Within vdW-DF-cx, NaAlBiH (space group P6₃mc) is found to have a mean electron mass of 0.06 electron masses.

Within r²SCAN-L, YLuV₂Se₈ (space group I4̄) (remark: doubtful: the gap is so narrow that the bands may be inverted) is found to have a mean electron mass of 1.32 electron masses.

Within LDA, SrK₂SiS₃Se (space group P1) is found to have a mean electron mass of 0.31 electron masses.

Cs2HfCl4Br2 (space group I4/mmm) was studied in optB88-vdW (remark: doubtful), where its mean electron mass equals 1.73 electron masses.